First-principles data

* O_i near the a-Al2O3/a-InGa3Zn2O8 interface, site 0.2 Å deep on the a-Al2O3 side of interface 1, coordination 1 Ga + 1 O for q = +1, 2 Ga + 1 Zn for q = -2: r²SCAN (remark: one site in one model; shallow levels aren't counted; its depth differs with its charge) lowest-formation-energy charge state with the Fermi level at the valence band edge of amorphous InGa3Zn2O8 1 e, stable defect charge for the Fermi level at the bottom of the conduction band of amorphous InGa3Zn2O8 -2 e
* O vacancy with 2 N in place of 2 O beside it near the interface of amorphous HfO2 on amorphous InGa3Zn2O8, depth in a-HfO2 = 0.2 Å, relative to interface 1: HSE (remark: one site in one model; shallow levels aren't counted; includes a wider rearrangement of the stack; the defect moves or rebonds away from this site; a nearby site is lower; a lower state of another sort isn't counted; a more oxidized form may be more stable) lowest-formation-energy charge state with the Fermi level at the valence band edge of amorphous InGa3Zn2O8 6 e